Crystal  System  Method  Remark  Segregation energy from the same sort of site in bulk CoSi2 (negative if bound) (most stable site) [eV]
interstitial O at the Σ5 (310)[001] symmetric tilt grain boundary in fluorite CoSi2  1.12 solute atoms per nm²  RPBE  not checked against measurements; a lower structure may exist  -1.46